Simulation summary

Mg2AsN3 [Cmc21], (100) facet, Mg termination above N by DFT-r2SCAN → surface relaxation Δz of the outer Mg atoms (relative to the slab center, outward positive) -0.13 Å
InVF4 [C2/c], (31-1) facet, F termination above F and F by r2SCAN+U → surface relaxation Δz of the outer F atoms (relative to the slab center, outward positive) -0.11 Å
Ag7ZnF12 [R-3], (23-52) facet, F (out of Ag3ZnF4) termination above F, F, Ag2F2, Ag3ZnF3 (out of Ag3ZnF4) and Ag2F2 by DFT-r2SCAN → surface relaxation Δz of the outer F atoms (relative to the slab center, outward positive) -1.55 Å
Ho2O2S (holmium oxysulfide) [P-3m1], (0001) facet, O termination above Ho by DFT-r2SCAN → surface relaxation Δz of the outer O atoms (relative to the slab center, outward positive) 0.01 Å
Na5MnO4 [Pmn21], (110) facet, Na termination above Na and O by r2SCAN+U → surface relaxation Δz of the outer Na atoms (relative to the slab center, outward positive) 0.50 Å
normal spinel magnesium indium sulfide, (211) facet, a half layer of In2S4 termination above S by DFT-r2SCAN → surface relaxation Δz of the outer In atoms (relative to the slab center, outward positive) -2.00 Å
farringtonite Mg3(PO4)2 [P21/c], (010) surface, ending in half a plane of Mg over O by DFT-r2SCAN → surface relaxation Δz of the outer Mg atoms (relative to the slab center, outward positive) -0.55 Å
MnTe2S6 [C2/m], (20-1) surface, ending in 2 S over S by r2SCAN+rVV10 → surface relaxation Δz of the outer S atoms (relative to the slab center, outward positive) 0.01 Å
Ba2NCl [R-3m], (0001) surface, ending in half a plane of Cl over Ba by r2SCAN+rVV10 → surface relaxation Δz of the outer Cl atoms (relative to the slab center, outward positive) -0.28 Å
LaAuSb2 [P4/nmm], (100) facet, LaAuSb2 termination above LaAuSb2 by r2SCAN+rVV10 → surface relaxation Δz of the outer La atoms (relative to the slab center, outward positive) -0.20 Å, surface relaxation Δz of the outer Au atoms (relative to the slab center, outward positive) -0.31 Å
BaCaGa4O8 [Imm2], (110) surface, ending in half a plane of Ba over GaO by DFT-r2SCAN → surface relaxation Δz of the outer Ba atoms (relative to the slab center, outward positive) -0.17 Å
VRhZn [P4/nmm], (001) facet, Zn termination above Rh by DFT-r2SCAN → surface relaxation Δz of the outer Zn atoms (relative to the slab center, outward positive) -0.04 Å